Calculated properties

DFT (PBEsol) predicts that NbGa12 (Im-3) has a formation energy from the elements of -0.11 eV atom⁻¹. r2SCAN meta-GGA predicts that Ga4Al2PSb5 (P3m1) has a formation energy from the elements of -0.25 eV atom⁻¹. r2SCAN meta-GGA gives Sc2Ir3Sn2 (R3m) a formation energy from the elements of -0.85 eV atom⁻¹. AM05 gives RuCo6Ni (P4/mmm) (remark: doubtful: it includes the strain energy of another functional's geometry) a formation energy from the elements of 0.13 eV atom⁻¹.